Formula  Symmetry  Theory  Volume [Å³ per atom]
Co2Cu  P-3m1  EAM (force field)  11.4